[PET-OMAD-S+D3(BJ) (machine-learned potential)] RbBaSrTlI6 (space group R3) (remark: doubtful: it relaxed to a cell whose proportions differ from the given one's by over 8%): shear modulus (Hill average) = 2.57 GPa, Young's modulus (Hill average) = 7.27 GPa, elastic constant C11 = 24.19 GPa, elastic constant C12 = 21.39 GPa, elastic constant C13 = 11.79 GPa, elastic constant C33 = 11.61 GPa
[DFT (PBEsol)] Hf2CoZnGe2 (space group P3m1) (remark: without LO-TO splitting): highest zone-center phonon frequency = 259 cm-1
[DFT (PBEsol)] In3AlNAs3 (space group Cm): formation energy = -0.1 eV/atom
[r2SCAN meta-GGA] NaBrF2 (space group P6_3/mmc), uniaxial strain ε = -0.5% along [0001]: volume = 18 Å³/atom
[DFT (PBEsol)] calcium aluminum fluoride Ca2AlF8 (space group C2/m), shear strain of +3% between the [100] and [010] directions: lowest optical phonon at the zone centre (negative if imaginary) = 99.54 cm⁻¹
[SevenNet-0 (machine-learned potential)] MgCu2SiS3Se (space group Cm): bulk modulus = 69 GPa
[DFT (PBEsol)] potassium rubidium zinc selenide KRb3Zn2Se4 (space group Cm): mean electron effective mass = 0.23 m_e
[HSE06 hybrid DFT] silver aluminum sulfide AgAlS2 (space group P3m1), (0001)-plane biaxial strain: -3%: calculated band gap = 2.6 eV; vs experiment: unstrained AgAlS2 (chalcopyrite, I-42d): band gap 3.13 eV
[SevenNet-l3i5 (machine-learned potential)] Cd3Al3Sb3SO2 (space group Cm): lowest optical phonon at the zone centre (negative if imaginary) = 45.28 cm⁻¹
[DFT (PBEsol)] LiZnSbO4 (space group I-4): lowest optical phonon at the zone centre (negative if imaginary) = 139.4 cm⁻¹, mean electronic relative permittivity = 3.615, long-wavelength refractive index (mean over directions) = 1.901, birefringence (extraordinary less ordinary index) = 0.115
[MACE-MPA-0 (machine-learned potential)] Zr-Pd-Au compound ZrPd3Au2 (space group Cmmm), (001)-plane biaxial strain: -1%: volume = 17 Å³/atom
[r2SCAN+rVV10] SnHfSi2O8 (space group P2/m): mean electron effective mass = 0.60 m_e